Calculated properties

Task: estimate the PBEsol result for a neutral Vac(Y) center in tetragonal YRhPtSi2 (space group #129) (simulation box of 40 atoms).
Answer: electronic DOS in a window of about ±0.4 eV centered on the Fermi energy 0.348 states/eV per atom

Q: What does r2SCAN give for Si substituting for P in Cu3P (space group P63cm) (1 in 6)?
A: The electronic DOS in a window of about ±0.4 eV centered on the Fermi energy is 0.157 states/eV per atom.

Q: What does HSE06 give for PtAg3 (space group Pm-3m) (remark: doubtful)?
A: The electronic DOS in a window of about ±0.4 eV centered on the Fermi energy is 0.214 states/eV per atom.

Q: What does PBEsol give for a neutral Bi vacancy (site 3 of 3) in La2RhBi4 (space group P-4m2) (28-atom cell)?
A: The electronic DOS in a window of about ±0.4 eV centered on the Fermi energy is 0.711 states/eV per atom.

Q: What does OFR2 give for a Nb(Ti) center in tetragonal TiV2Sn (space group #131) (25% Nb-doped) (remark: doubtful: the cells may differ in a second way, such as a distortion that only some of them made, so their differences needn't come from the stated change)?
A: The electronic DOS in a window of about ±0.4 eV centered on the Fermi energy is 1.319 states/eV per atom.

Task: estimate the rev-vdW-DF2 result for a Pb(Ga) center (site 2 of 3) in orthorhombic La2IrPt3Ga4 (space group #21) (1/12 substitution).
Answer: electronic DOS in a window of about ±0.4 eV centered on the Fermi energy 0.541 states/eV per atom

Task: estimate the PBEsol result for a Ga(In) center (site 3 of 5) in triclinic In5AlN5As (space group #1) (1/10 substitution).
Answer: electronic DOS in a window of about ±0.4 eV centered on the Fermi energy 0.076 states/eV per atom

Task: estimate the HISS result for monoclinic Mg4FePt5Pd4 (space group #9) (two widely spaced dopants).
Answer: electronic DOS in a window of about ±0.4 eV centered on the Fermi energy 0.296 states/eV per atom, spin polarization ratio near the Fermi energy -6.58 %, total spin magnetic moment of the cell 7.977 μB and max. atomic spin moment m_s 3.616 μB

Q: What does r2SCAN+rVV10 give for Sr3Ru4Sn4 (space group I-43m)?
A: The electronic DOS in a window of about ±0.4 eV centered on the Fermi energy is 0.647 states/eV per atom.

Q: What does SCAN+rVV10 give for In substituting for Mg in MgLa5Sc2 (space group I4mm) (1 in 4)?
A: The electronic DOS in a window of about ±0.4 eV centered on the Fermi energy is 1.213 states/eV per atom.

Q: What does mBEEF give for a Se(S) center (next to 2 Nb and 1 W) in a sheet of NbWSnS6 (1/30 substitution)?
A: The electronic DOS in a window of about ±0.4 eV centered on the Fermi energy is 0.282 states/eV per atom.

Task: estimate the HSE06 result for an In(Al) center in tetragonal ScRhGaAl4 (space group #123) (1/16 substitution).
Answer: electronic DOS in a window of about ±0.4 eV centered on the Fermi energy 0.232 states/eV per atom